First-principles data

C13H11NSSe [P-1, triclinic] | r2SCAN+rVV10 shifted to the HSE06 gap | refractive index at 589 nm (at 40° from a) 1.67 | refractive index at 589 nm (at 52° from c) 2.15 | refractive index at 589 nm (at 38° from b) 2.30
RbSrI2Br [P4/mmm, tetragonal] | r2SCAN shifted to the HSE06 gap + SOC | refractive index at 589 nm (across c) 1.78 | refractive index at 589 nm (along c) 1.76
cesium lead terbium chloride (CsPbTbCl6) [P312, trigonal] | r2SCAN+rVV10 shifted to the HSE06 gap | refractive index at 589 nm (across c) 1.77 | refractive index at 589 nm (along c) 1.73
12H-Na2Ba6Ru2V2O17 | r2SCAN shifted to the HSE06 gap | refractive index at 589 nm (across c) 2.11 | refractive index at 589 nm (along c) 2.20